Computed values

formula	system	functional	remark	longitudinal bulk acoustic wave velocity along the c axis, open circuit [km/s]
wurtzite ZnO co-doped with Li (4.17% of cation sites) and In (4.17% of cation sites)	stress-free, one quasi-random Zn44Li2In2O48 cell	r²SCAN+rVV10	not checked against measurements	6.30
wurtzite AlN in which Si replaces 2.08% of the cations and C replaces 2.08% of the anions	stress-free, one quasi-random Al47SiCN47 cell	DFT (PBEsol)	-	10.85
wurtzite AlN with Ca on 2.08% of the cation sites and O on 2.08% of the anion sites	stress-free, one quasi-random Al47CaN47O cell	DFT-LDA	-	10.76
wurtzite AlN in which Zn replaces 2.08% of the cations and O replaces 2.08% of the anions	stress-free, one quasi-random Al47ZnN47O cell	DFT-LDA	-	10.85
wurtzite ZnO with Be on 25% of the cation sites	(0001) film at +3% biaxial strain, one quasi-random Zn36Be12O48 cell	DFT-LDA	not checked against measurements	6.73
wurtzite AlN with Sr on 4.17% of the cation sites and Zr on 4.17% of the cation sites	stress-free, one quasi-random Al44Sr2Zr2N48 cell	DFT-LDA	-	9.88
wurtzite AlN co-doped with Be (16.7% of cation sites) and Ge (16.7% of cation sites)	stress-free, one quasi-random Al32Be8Ge8N48 cell	r²SCAN+rVV10	-	10.35
wurtzite AlN with Y on 8.33% of the cation sites, with the dopants filling adjacent basal planes in turn	stress-free, Al44Y4N48 cell	DFT (PBEsol)	-	9.79
wurtzite AlN co-doped with Ca (16.7% of cation sites) and Si (16.7% of cation sites)	(0001) film at -1% biaxial strain, one quasi-random Al32Ca8Si8N48 cell	r2SCAN meta-GGA	not checked against measurements	9.65
wurtzite GaN doped with 4.17% B on the cation sites	(0001) film at 0% biaxial strain, one quasi-random Ga46B2N48 cell	r²SCAN+rVV10	not checked against measurements	8.29
wurtzite AlN co-doped with Ca (4.17% of cation sites) and Hf (4.17% of cation sites)	stress-free, one quasi-random Al44Ca2Hf2N48 cell	DFT (PBEsol)	-	9.56
wurtzite Ga0.75Sc0.25N doped with 2.08% La on the cation sites	stress-free, one quasi-random Ga35Sc12LaN48 cell	r2SCAN meta-GGA	not checked against measurements	7.22
wurtzite GaN doped with 4.17% Er on the cation sites	stress-free, one quasi-random Ga46Er2N48 cell	r2SCAN meta-GGA	not checked against measurements	7.71
wurtzite AlN co-doped with Be (16.7% of cation sites) and Hf (16.7% of cation sites)	stress-free, one quasi-random Al32Be8Hf8N48 cell	DFT-LDA	-	7.83
wurtzite AlN co-doped with Zn (8.33% of cation sites) and Ti (8.33% of cation sites)	stress-free, one quasi-random Al40Zn4Ti4N48 cell	DFT (PBEsol)	-	9.69
wurtzite AlN co-doped with Ca (8.33% of cation sites) and Ti (8.33% of cation sites)	(0001) film at -3% biaxial strain, one quasi-random Al40Ca4Ti4N48 cell	r2SCAN meta-GGA	not checked against measurements	10.54
wurtzite Al0.75Sc0.25N with Ca on 8.33% of the cation sites and Hf on 8.33% of the cation sites	stress-free, one quasi-random Al28Sc12Hf4Ca4N48 cell	HSE06 hybrid DFT	-	7.74
wurtzite AlN co-doped with Ca (16.7% of cation sites) and Hf (16.7% of cation sites)	(0001) film at +3% biaxial strain, one quasi-random Al32Ca8Hf8N48 cell	DFT-LDA	not checked against measurements	6.84
wurtzite AlN co-doped with B (16.7% of cation sites) and Lu (16.7% of cation sites)	stress-free, one quasi-random Al32B8Lu8N48 cell	DFT (PBEsol)	-	7.18
wurtzite GaN doped with 50% Sc on the cation sites	(0001) film at +1% biaxial strain, one quasi-random Ga24Sc24N48 cell	r2SCAN meta-GGA	not checked against measurements	6.54
wurtzite Ga0.75Sc0.25N with Gd on 12.5% of the cation sites	stress-free, one quasi-random Ga30Sc12Gd6N48 cell	DFT-LDA	not checked against measurements	6.34
wurtzite GaN co-doped with Sr (4.17% of cation sites) and Ti (4.17% of cation sites)	stress-free, one quasi-random Ga44Sr2Ti2N48 cell	DFT (PBEsol)	not checked against measurements	7.54
wurtzite AlN co-doped with Mg (8.33% of cation sites) and Si (8.33% of cation sites)	(0001) film at +2% biaxial strain, one quasi-random Al40Mg4Si4N48 cell	DFT-LDA	not checked against measurements	10.23
wurtzite GaN doped with 16.7% Y on the cation sites	(0001) film at +1% biaxial strain, one quasi-random Ga40Y8N48 cell	r2SCAN meta-GGA	not checked against measurements	7.04
wurtzite AlN doped with 41.7% Sc on the cation sites	(0001) film at +2% biaxial strain, one quasi-random Al28Sc20N48 cell	r²SCAN+rVV10	not checked against measurements	8.11
wurtzite AlN with Sb on 8.33% of the cation sites	stress-free, one quasi-random Al44Sb4N48 cell	r²SCAN+rVV10	-	9.78
wurtzite Zn0.67Mg0.33O doped with 4.17% Sr on the cation sites	stress-free, one quasi-random Zn30Mg16Sr2O48 cell	DFT-LDA	not checked against measurements	6.66
wurtzite ZnO doped with 8.33% Mn on the cation sites	stress-free, one quasi-random Zn44Mn4O48 cell	HSE06 hybrid DFT	not checked against measurements	6.42
wurtzite GaN doped with 16.7% In on the cation sites	(0001) film at +1% biaxial strain, one quasi-random Ga40In8N48 cell	r2SCAN meta-GGA	not checked against measurements	7.48
wurtzite AlN with Sc on 25% of the cation sites	stress-free, one quasi-random Al36Sc12N48 cell	r2SCAN meta-GGA	-	9.38
wurtzite AlN with B on 25% of the cation sites, with the dopants filling whole columns along c	stress-free, Al36B12N48 cell	r2SCAN meta-GGA	-	10.86
wurtzite GaN co-doped with Mg (6.25% of cation sites) and Mo (2.08% of cation sites)	stress-free, one quasi-random Ga44Mg3MoN48 cell	DFT-LDA	not checked against measurements	7.88